When melt-quenched amorphous Mo$_{0.63}$Si$_{0.37}$ is calculated with r2SCAN (remark: a learned potential made the glass), the harmonic phonon specific heat at 100 K is 0.172 J/g·K, the harmonic phonon specific heat at 150 K is 0.238 J/g·K, the harmonic phonon specific heat at 200 K is 0.276 J/g·K, the harmonic phonon specific heat at 250 K is 0.299 J/g·K, the harmonic phonon specific heat at 300 K is 0.313 J/g·K and the harmonic phonon specific heat at 400 K is 0.329 J/g·K.